Q: What does GGA-PBEsol give for a substitutional Sr impurity at the K site (Sr$_{K}$) in K$_2$NiO$_2$ (space group I4/mmm) (-1% biaxial strain in the (001) plane, 1/10 doping)?
A: The total spin moment m$_s$ of the cell is 9 μB and the largest local magnetic moment (spin contribution) is 1.137 μB.

Q: What does GGA-PBEsol give for neutral F in an interstitial position (F$_{i}$) in Ca$_2$MnO$_8$Ti$_2$ (space group C2/m) (simulation box of 26 atoms)?
A: The total spin moment m$_s$ of the cell is 5 μB and the largest local magnetic moment (spin contribution) is 2.105 μB.

Q: What does rSCAN give for a substitutional Sb impurity at the Se site (Sb$_{Se}$) in ordered Cd$_{0.5}$Hg$_{0.5}$Se$_{0.5}$Te$_{0.5}$ (space group R3m) (sublattice concentration 1/7) (remark: doubtful)?
A: The total spin moment m$_s$ of the cell is 0.000 μB and the largest local magnetic moment (spin contribution) is 0.000 μB.

Q: What does LDA give for a substitutional N impurity at the O site (N$_{O}$) (next to 2 Al and 1 Si) in Al$_2$Ga$_2$O$_8$Si (space group Cm) (6.25% N doping)?
A: The total spin moment m$_s$ of the cell is 1 μB and the largest local magnetic moment (spin contribution) is 0.277 μB.